First-principles data

Fe1 Ge4 Pd2 Ru1 Sr2 [C222, orthorhombic] was studied in SevenNet-l3i5 (machine-learned potential), where its bulk modulus equals 73 GPa.